Computed values

clean W(110) surface, surface W atom (bonded to 10 W, and to Cl of the adsorbate; level with the adsorbate-free surface's top heavy atom; one of 4 alike) beside reacted BCl3 (split into BCl (on W) and 2 × Cl (on W)), adsorbate coverage of 0.88 per nm² by r²SCAN on r²SCAN+rVV10 geometries (remark: other products may be lower) → Bader effective charge of tungsten in the ground state 0.16 e, net Bader charge of the core-ionized tungsten atom, core-hole charge included -0.41 e, spread of initial-state W 4f7/2 binding-energy shifts over like sites (maximum minus minimum) 0.09 eV